First-principles data

Ca1 Ga6 In1 in #25; r2SCAN meta-GGA; absorption cross section per unit volume of a small sphere in water from 400 to 700 nm: 8.1 μm²/μm³; absorption cross section per unit volume of a small sphere in water from 700 to 1350 nm: 2.2 μm²/μm³
Sc6Pd5Pt in Immm; r2SCAN meta-GGA; worst-axis resistivity scaling figure of merit ρ0 × λ: 11.1 ×10⁻¹⁶ Ω m²
aluminum selenate in #148; r2SCAN meta-GGA; elastic stiffness constant C11: 122 GPa; elastic stiffness constant C12: 21.7 GPa; elastic stiffness constant C13: 41.4 GPa; elastic stiffness constant C33: 95.3 GPa; elastic stiffness constant C44: 45.0 GPa; elastic stiffness constant C14: -2.9 GPa
Na2AsS3 in C2/m; r2SCAN meta-GGA; average volume per atom: 23.9 Å³ per atom
Al2 La2 Mg1 in #65; r2SCAN meta-GGA; spontaneous magnetization: 0.026 T; spin polarization at EF: -19 %
AgHf2S4 in Fd-3m; r2SCAN meta-GGA; dNN(Ag–S): 2.47 Å; dNN(Hf–S): 2.57 Å
Li1 Nb4 O6 in #47; r2SCAN meta-GGA; formation energy per atom: -2.43 eV per atom
B1 Ni3 Sr1 in #74; r2SCAN meta-GGA; elastic stiffness constant C11: 183 GPa; elastic stiffness constant C12: 57.9 GPa; elastic stiffness constant C13: 86.1 GPa; elastic stiffness constant C22: 165 GPa; elastic stiffness constant C23: 84.3 GPa; elastic stiffness constant C33: 153 GPa
CaMg2MnSe4 in I4/mmm; r2SCAN meta-GGA; shear elastic modulus: 40.1 GPa; E-modulus: 99.2 GPa; Poisson coefficient: 0.24; ρ: 4.36 g cm⁻³; hydrostatic bulk modulus: 62.5 GPa; universal anisotropy: 0.04
SrPd12P6 in R-3m; r2SCAN meta-GGA; absorption cross section per unit volume of a small sphere in water from 400 to 700 nm: 20 μm²/μm³; absorption cross section per unit volume of a small sphere in water from 700 to 1350 nm: 5.9 μm²/μm³
As4 Ba2 Ni3 in #69; r2SCAN meta-GGA; bulk elastic modulus: 43 GPa
Am1 I4 O12 Pd1 in #1; r2SCAN meta-GGA; avg. Bader charge (Pd): 0.75 e; avg. Bader charge (Am): 2.17 e; avg. Bader charge (I): 2.66 e; avg. Bader charge (O): -1.13 e